First-principles data

## Sn2Co3Pd4 (space group C2/m, No. 12)
vdW-DF-cx results
density of states within about 0.2 eV of the Fermi level: 1.080 states/eV per atom
spin polarisation near the Fermi level: -61.94 %
largest spin moment on one atom: 1.569 μB

## Ta3NbMo4 (space group P4/mmm)
DFT (LDA) results
density of states within about 0.2 eV of the Fermi level: 0.654 states/eV per atom

## Hf3FeIr2 (space group P4/mmm), +2.4% biaxial strain in the (001) plane
r²SCAN+rVV10 results
remark: doubtful
density of states within about 0.2 eV of the Fermi level: 0.633 states/eV per atom

## TiCuNS (space group R-3m, No. 166)
DFT (PBEsol) results
density of states within about 0.2 eV of the Fermi level: 0.183 states/eV per atom

## Sc2CoAs (space group Amm2), +2.4% biaxial strain in the (010) plane
WC results
density of states within about 0.2 eV of the Fermi level: 0.543 states/eV per atom
mean Fermi velocity: 2.047 10⁵ m/s

## Fe2TaP2 (space group P-3m1, No. 164)
DFT (r2SCAN) results
density of states within about 0.2 eV of the Fermi level: 0.885 states/eV per atom

## MoTiZr2N4 (space group P2/m, No. 10), -1.5% biaxial strain in the (100) plane
DFT (r2SCAN) results
density of states within about 0.2 eV of the Fermi level: 0.325 states/eV per atom
energy relative to the unstrained cell: 7.214 meV/atom
mean in-plane stress, positive in tension: -6.918 GPa

## InB3NP3 (space group Pm), on the lattice of GaB3NP3
revTPSS results
density of states within about 0.2 eV of the Fermi level: 0.162 states/eV per atom

## BaSrCo2O6 (space group P4/mmm), started as P4/m
AM05 results
density of states within about 0.2 eV of the Fermi level: 0.713 states/eV per atom
spin polarisation near the Fermi level: -74.27 %
largest spin moment on one atom: 1.896 μB

## Ga2CuAu2La (space group P-3m1, No. 164), on the lattice of LaAu2AgGa2
DFT (LDA) results
density of states within about 0.2 eV of the Fermi level: 0.590 states/eV per atom

## ScCu3O6 (space group Cmmm), -0.5% uniaxial strain along [010]
DFT (r2SCAN) results
density of states within about 0.2 eV of the Fermi level: 0.654 states/eV per atom
energy relative to the unstrained cell: 0.243 meV/atom
uniaxial stress, positive in tension: -1.302 GPa

## Sn4Ag2In (space group C2/m, No. 12)
DFT (r2SCAN) results
density of states within about 0.2 eV of the Fermi level: 0.443 states/eV per atom

## Al5N3PAs (space group R3m, No. 160)
DFT (r2SCAN) results
density of states within about 0.2 eV of the Fermi level: 0.095 states/eV per atom

## TiAuAl (space group P63/mmc), +1.5% biaxial strain in the (10-10) plane, other dimensions held
r²SCAN+SOC results
density of states within about 0.2 eV of the Fermi level: 0.882 states/eV per atom
energy relative to the unstrained cell: 7.067 meV/atom
mean in-plane stress, positive in tension: 4.516 GPa

## NbMoPt6 (space group P4/mmm), -1% biaxial strain in the (001) plane
LDA (VWN) results
density of states within about 0.2 eV of the Fermi level: 1.377 states/eV per atom
spin polarisation near the Fermi level: 6.97 %
largest spin moment on one atom: 0.549 μB

## Mo8Nb (space group I4/mmm, No. 139), -1% biaxial strain in the (001) plane
DFT (PBEsol) results
density of states within about 0.2 eV of the Fermi level: 0.560 states/eV per atom
energy relative to the unstrained cell: 5.240 meV/atom
mean in-plane stress, positive in tension: -5.487 GPa

## Zn3La2Mg (space group P4/mmm, No. 123), +1.5% shear strain between [110] and [001]
SCAN+rVV10 results
density of states within about 0.2 eV of the Fermi level: 0.763 states/eV per atom

## Co3Ir3W2 (space group P-6m2, No. 187)
mTASK results
density of states within about 0.2 eV of the Fermi level: 0.430 states/eV per atom
spin polarisation near the Fermi level: -25.46 %
largest spin moment on one atom: 1.756 μB

## RhYC (space group P42/mmc, No. 131)
hybrid DFT (HSE06) results
density of states within about 0.2 eV of the Fermi level: 0.395 states/eV per atom

## AlPt2Pd2 (space group I4/mmm, No. 139)
SCAN results
density of states within about 0.2 eV of the Fermi level: 0.911 states/eV per atom

## SnNiPtMn (space group F-43m, No. 216), at 4 GPa
DFT (r2SCAN) results
density of states within about 0.2 eV of the Fermi level: 0.449 states/eV per atom
mean Fermi velocity: 6.652 10⁵ m/s
spin polarisation near the Fermi level: -17.87 %
largest spin moment on one atom: 3.950 μB

## PdS (space group P63/mmc, No. 194), -2% biaxial strain in the (0001) plane
DFT (PBEsol) results
density of states within about 0.2 eV of the Fermi level: 0.485 states/eV per atom
energy relative to the unstrained cell: 6.269 meV/atom
mean in-plane stress, positive in tension: -3.141 GPa

## Co2S (space group Cmcm), at 4 GPa
rev-vdW-DF2 results
density of states within about 0.2 eV of the Fermi level: 1.000 states/eV per atom

## AlRh2Mn (space group P4/mmm, No. 123)
DFT (PBEsol) results
density of states within about 0.2 eV of the Fermi level: 0.468 states/eV per atom
mean Fermi velocity: 2.931 10⁵ m/s
spin polarisation near the Fermi level: 74.47 %
largest spin moment on one atom: 3.402 μB

## W3CrC2N2 (space group P3m1, No. 156)
hybrid DFT (HSE06) results
density of states within about 0.2 eV of the Fermi level: 0.284 states/eV per atom
shear modulus (Hill average): 287.9 GPa
Young's modulus (Hill average): 699.4 GPa
elastic constant C11: 741.4 GPa
elastic constant C12: 198.5 GPa
elastic constant C13: 228.6 GPa

## Al2Ag3Sr (space group P6/mmm, No. 191)
AM05 results
density of states within about 0.2 eV of the Fermi level: 0.478 states/eV per atom

## PtNi2Ge4 (space group R-3m)
hybrid DFT (HSE06) results
density of states within about 0.2 eV of the Fermi level: 0.255 states/eV per atom
shear modulus (Hill average): 51.86 GPa
Young's modulus (Hill average): 138.8 GPa
elastic constant C11: 201.4 GPa
elastic constant C12: 135.7 GPa
elastic constant C13: 82.11 GPa

## SnGeSi4C4 (space group Cm, No. 8), -1.2% biaxial strain in the (010) plane
DFT (PBEsol) results
density of states within about 0.2 eV of the Fermi level: 0.083 states/eV per atom
energy relative to the unstrained cell: 4.814 meV/atom
mean in-plane stress, positive in tension: -4.933 GPa

## AgRh3Ir2 (space group P3m1, No. 156)
optB88-vdW results
density of states within about 0.2 eV of the Fermi level: 1.354 states/eV per atom

## ZnLu2Si (space group P4/mmm, No. 123)
DFT (LDA) results
remark: doubtful
density of states within about 0.2 eV of the Fermi level: 0.469 states/eV per atom

## GaCuNi2 (space group P4/mmm, No. 123)
mBEEF results
density of states within about 0.2 eV of the Fermi level: 0.302 states/eV per atom

## GaFeMn6O2 (space group Fm-3m, No. 225), on the lattice of Mn6FeGaN2
rMS-RPBEl results
density of states within about 0.2 eV of the Fermi level: 0.734 states/eV per atom
spin polarisation near the Fermi level: -4.55 %
largest spin moment on one atom: 2.801 μB